[r2SCAN+rVV10//rev-vdW-DF2] NH2NH adsorbed on Ru(0001) precovered with 1.9 (EtCp) per nm², 1.59 nm² cell (remark: the same calculation in rev-vdW-DF2 missed its lab check on clean surfaces; the clean surface's cell may differ in width): ΔΔE_ads vs. clean surface (positive = weaker binding) = 0.44 eV
[optB88-vdW//rev-vdW-DF2] MoOCl4* on Si-terminated tetragonal MoSi2(112) precovered with 16.9 Si*/nm², lateral cell area: 1.24 nm² (remark: the same calculation in rev-vdW-DF2 missed its lab check on clean surfaces; the surface itself rearranges; the layer rearranges into a lower form than its reference; it may split as it lands; the layer has a lower arrangement that the search missed): ΔΔE_ads vs. clean surface (positive = weaker binding) = 0.07 eV
[RPBE//rev-vdW-DF2] MoOI2 adsorbed on Mo(110) precovered with 14.3 Si per nm², 1.12 nm² cell (remark: the same calculation in rev-vdW-DF2 missed its lab check on clean surfaces; the surface itself rearranges; an adsorbed state may be short-lived): ΔΔE_ads vs. clean surface (positive = weaker binding) = 2.42 eV
[r2SCAN+rVV10//rev-vdW-DF2] RhCp(CO)2 adsorbed on Rh(111) precovered with 5.1 H per nm², lateral cell area: 1.57 nm² (remark: the same calculation in rev-vdW-DF2 missed its lab check on clean surfaces; it may split as it lands; the slab's lower magnetic state isn't used): ΔΔE_ads vs. clean surface (positive = weaker binding) = 0.02 eV
[RPBE//rev-vdW-DF2] Al(CH3CH(CH2)CH3)3 adsorbed on Al/Ni-terminated NiAl(110) precovered with 12.2 Al per nm², lateral cell area: 1.64 nm² (remark: the same calculation in rev-vdW-DF2 missed its lab check on clean surfaces; an adsorbed state may be short-lived): ΔΔE_ads vs. clean surface (positive = weaker binding) = -0.16 eV
[r2SCAN+rVV10//rev-vdW-DF2] dmap adsorbed on Al-terminated θ-CuAl2(001) precovered with 2.7 dmap per nm², 1.83 nm² cell, dmap: 1-dimethylamino-2-propoxide (remark: the same calculation in rev-vdW-DF2 missed its lab check on clean surfaces; the surface itself rearranges; the layer rearranges into a higher form than its reference, and a lower one may exist; the search may have missed a lower arrangement of the layer; the clean surface's cell may differ in width): ΔΔE_ads vs. clean surface (positive = weaker binding) = 2.17 eV
[RPBE//rev-vdW-DF2] Si3H8 adsorbed on Si-terminated C54-TiSi2(111) precovered with 8.8 Br per nm², 1.36 nm² cell (remark: the same calculation in rev-vdW-DF2 missed its lab check on clean surfaces; the surface itself rearranges; the layer rearranges into a lower form than its reference; it may split as it lands; an adsorbed state may be short-lived; the search may have missed a lower arrangement of the layer; may include a further rebuilding of the surface; the layer is metastable; it binds differently on the clean surface): ΔΔE_ads vs. clean surface (positive = weaker binding) = -0.24 eV
[RPBE//rev-vdW-DF2] atomic I adsorbed on Ru/Si-terminated CsCl-type RuSi(110) precovered with 2.9 Me-amd per nm², 1.7 nm² cell, Me-amd: N,N'-dimethylacetamidinate (remark: the same calculation in rev-vdW-DF2 missed its lab check on clean surfaces; the layer rearranges into a higher form than its reference, and a lower one may exist; the clean surface's cell may differ in width): ΔΔE_ads vs. clean surface (positive = weaker binding) = 0.60 eV
[rev-vdW-DF2] O* on EtCp-precovered Ir(111) (1.9 EtCp/nm²), lateral cell area: 1.61 nm² (remark: this method missed its lab check on clean surfaces; the clean surface's cell may differ in width): ΔΔE_ads vs. clean surface (positive = weaker binding) = -0.03 eV
[r2SCAN+rVV10//rev-vdW-DF2] atomic Si adsorbed on Co/Si-terminated CoSi(100) precovered with 14.1 Si per nm², 1.56 nm² cell (remark: the same calculation in rev-vdW-DF2 missed its lab check on clean surfaces; an adsorbed state may be short-lived; the slab's lower magnetic state isn't used; the clean surface's cell may differ in width): ΔΔE_ads vs. clean surface (positive = weaker binding) = 0.34 eV
[rev-vdW-DF2] Ni(acac)2 adsorbed on Ni/Si-terminated NiSi(111) precovered with 2.6 Si per nm², 1.54 nm² cell, acac: acetylacetonate (remark: this method missed its lab check on clean surfaces; it binds differently on the clean surface): ΔΔE_ads vs. clean surface (positive = weaker binding) = 0.77 eV